Simulation summary

We ran HISS on a near-interface V_O at the 4H-SiC(1-100)/SiO2 interface (3.2 Å into the amorphous SiO2 from interface 2, at a site bonded to 2 Si) (remark: one site in one model; not converged with the cell's size; the same calculation in HSE06 missed its lab check) and found that its E(+2/0) − E_V in terms of the 4H-SiC valence band edge is 0.49 eV.